Simulation summary

diffusion of F along the (11-22)[1-100] symmetric tilt GB in hcp Ru
functional: DFT-PBEsol
remark: the same calculation in r2SCAN missed its lab check
energy difference between substitutional F and the most stable state of F there: 0.00 eV
energy of interstitial F above the most favourable F configuration there: 1.00 eV